First-principles data

Compound  Space group  Method  Result
Y<sub>2</sub>MgIn<sub>3</sub>  Fmmm  r²SCAN  elastic constant (C11) 92.6 GPa; elastic constant (C12) 35.7 GPa; elastic constant (C13) 36.7 GPa; elastic constant (C22) 124 GPa; elastic constant (C23) 38.1 GPa; elastic constant (C33) 125 GPa
Ni<sub>2</sub>Ru  C2/m  r²SCAN  elastic constant (C44) 162 GPa; elastic constant (C55) 97.4 GPa; elastic constant (C66) 159 GPa; elastic constant (C15) 29.3 GPa; elastic constant (C25) 7.7 GPa; elastic constant (C35) -50.7 GPa
LaFe<sub>2</sub>Ga  Pmma  r²SCAN  elastic constant (C11) 134 GPa; elastic constant (C12) 63.3 GPa; elastic constant (C13) 35.6 GPa; elastic constant (C22) 156 GPa; elastic constant (C23) 42.6 GPa; elastic constant (C33) 120 GPa
La2IrS  R-3m  r2SCAN+rVV10  elastic constant (C11) 132 GPa; elastic constant (C12) 52.3 GPa; elastic constant (C13) 60.2 GPa; elastic constant (C33) 127 GPa; elastic constant (C44) 38.8 GPa; elastic constant (C14) 13.3 GPa
La<sub>4</sub>Ag<sub>2</sub>C  C2/m  r²SCAN  elastic constant (C46) 1.8 GPa
Na2Si2O5  P21/c  r²SCAN  elastic constant (C44) 31.7 GPa; elastic constant (C55) 29.0 GPa; elastic constant (C66) 50.2 GPa; elastic constant (C15) 11.5 GPa; elastic constant (C25) -1.4 GPa; elastic constant (C35) -0.3 GPa
Y2Mg3Pd2  C2/m  r²SCAN  elastic constant (C46) 2.7 GPa
C<sub>10</sub>H<sub>18</sub>O<sub>3</sub>  P-1  r2SCAN+rVV10  elastic constant (C24) 1.3 GPa; elastic constant (C25) 0.1 GPa; elastic constant (C26) -2.7 GPa; elastic constant (C34) -0.1 GPa; elastic constant (C35) 3.2 GPa; elastic constant (C36) -0.4 GPa
BaSc2Si3O10  P21/m  r²SCAN  elastic constant (C11) 209 GPa; elastic constant (C12) 77.2 GPa; elastic constant (C13) 87.0 GPa; elastic constant (C22) 173 GPa; elastic constant (C23) 68.4 GPa; elastic constant (C33) 233 GPa
SnSeS  C2/m  r2SCAN+rVV10  elastic constant (C11) 26.4 GPa; elastic constant (C12) 10.3 GPa; elastic constant (C13) 14.9 GPa; elastic constant (C22) 121 GPa; elastic constant (C23) 30.7 GPa; elastic constant (C33) 112 GPa
PtS<sub>4</sub>F  P-1  r2SCAN+rVV10  elastic constant (C11) 98.3 GPa; elastic constant (C12) 14.3 GPa; elastic constant (C13) 9.5 GPa; elastic constant (C22) 136 GPa; elastic constant (C23) 10.6 GPa; elastic constant (C33) 15.8 GPa
HgAsP  Cm  r2SCAN+rVV10  elastic constant (C11) 48.6 GPa; elastic constant (C12) 15.2 GPa; elastic constant (C13) 41.7 GPa; elastic constant (C22) 128 GPa; elastic constant (C23) 31.1 GPa; elastic constant (C33) 102 GPa